DFT results

ωB97M-V//ωB97X-D3(BJ) gives dissociative electron capture by gaseous Fe(CO)4(N2) to form the Fe(CO)3(N2)⁻ anion and neutral CO (remark: not checked against measurements; the double hybrid and the other functionals disagree) a thermochemical threshold at 0 K of -0.42 eV. DD-PBE0 on HSE06 geometries gives substitutional vanadium on the titanium site in tetragonal SrTiO3 (charge -1, spin 1, about C1 symmetry, nucleus: V with 6 O at 1.96 to 2.03 Å, part of the defect and with the most spin) (remark: transition-metal guests' couplings missed their lab check; some of the distortion may be the host's own; the orbital term is left out, and may be large) an isotropic part of the ⁵¹V A tensor of -118 MHz and a b(⁵¹V) (A∥ = a + 2b) of 47.6 MHz.